Computed values

compound & symmetry & theory & remark & formation enthalpy [eV atom⁻¹] \\
\hline
Cd2Be3S2Te3 & R3m & r²SCAN+rVV10 & - & -0.53 \\
GaAl3P2Sb2 & R3m & PET-MAD-S 1.6 (machine-learned potential) & - & -0.36 \\
Mo$_3$Si$_2$ & P4/mbm, #127 & HSE & - & -0.26 \\
TlAsF6 & R-3 & DFT-LDA & doubtful: it includes the strain energy of another functional's geometry & -2.21 \\
Na2LiPSe4 & I-4 & GGA-PBEsol & - & -0.74 \\
Rb2NaAgTiS4 & C222 & LAK & - & -1.38 \\
ScPO$_4$ & Cmmm, #65 & MACE-MPA-0 (machine-learned potential) & - & -2.59 \\
Mo$_2$W$_4$VTa & P$\bar{4}$m2, #115 & PET-MAD-S 1.6 (machine-learned potential) & - & -0.09 \\
Zr$_2$O & P$\bar{3}$1m, #162 & rev-vdW-DF2 & doubtful: it includes the strain energy of another functional's geometry & -1.99 \\
LiGeNO & Pmmn, #59 & MACE-MPA-0 (machine-learned potential) & - & -1.07 \\
Ga$_2$Mn & P6/mmm, #191 & rev-vdW-DF2 & doubtful: it includes the strain energy of another functional's geometry & 0.17 \\
CoSrO$_6$Cl & P312, #149 & HSE & - & -0.73 \\